We ran TM on monoclinic Mn2 Te6 Ti1 (space group C2/m, no. 12) (+4.5% shear strain between [010] and [001]) and found that its net magnetic moment is 0.57 μB/atom.

We ran LDA on tetragonal Br2 Cr1 F1 Ga1 (space group P4/mmm, no. 123) (spins ferromagnetic) and found that its net magnetic moment is 0.80 μB/atom.

We ran LDA on tetragonal Cu3 Fe1 Zr4 (space group P4/mmm, no. 123) and found that its net magnetic moment is 0.06 μB/atom.

We ran PBEsol on orthorhombic Ge3 Ni1 S4 (space group Pmmm, no. 47) (on the lattice of SnGe3S4) and found that its net magnetic moment is 0.18 μB/atom.

When tetragonal Cr1 Ra1 S2 (space group P4/nmm, no. 129) (spins ferromagnetic) is calculated with SCAN, the net magnetic moment is 1.00 μB/atom.

When orthorhombic Al4 Cu1 Mn1 Sc2 (space group Amm2, no. 38) is calculated with LDA, the net magnetic moment is 0.20 μB/atom.

We ran HSE06 on hexagonal B1 Pt4 U1 (space group P6/mmm, no. 191) (remark: doubtful: the cells may be in different spin or electronic states, so their differences needn't come from the stated change) and found that its net magnetic moment is 0.35 μB/atom.

We ran HISS on Hf3VCo4 (space group P4/mmm) and found that its net magnetic moment is 0.63 μB/atom.

When trigonal Co1 Fe1 In1 (space group P3m1, no. 156) is calculated with PBEsol, the net magnetic moment is 1.07 μB/atom.

We ran r²SCAN on trigonal Fe3 Mn2 Zn4 (space group P$\bar{3}$m1, no. 164) (at 12 GPa) and found that its net magnetic moment is 1.46 μB/atom.

We ran PBEsol+SOC on Fe2C (space group I4/mcm) and found that its net magnetic moment is 1.10 μB/atom. When Fe2C (ε) is measured, the saturation moment per atom is 1.15 μB.

We ran optB88-vdW on rhombohedral In1 Ni1 O6 Sc2 (space group R3, no. 146) and found that its net magnetic moment is 0.10 μB/atom.

When cubic Mg3 Tm1 (space group Pm$\bar{3}$m, no. 221) (on the lattice of TmIn3) is calculated with HSE06, the net magnetic moment is 0.24 μB/atom.

We ran r²SCAN on tetragonal In1 Ir4 Tl1 U4 (space group P4/m, no. 83) and found that its net magnetic moment is 0.78 μB/atom.

We ran r²SCAN on SmSeF (space group R-3m) and found that its net magnetic moment is 1.67 μB/atom.

When tetragonal Al2 Cr1 Fe5 (space group I4/mmm, no. 139) (+1.2% uniaxial strain along [001]) is calculated with PBEsol, the net magnetic moment is 0.50 μB/atom.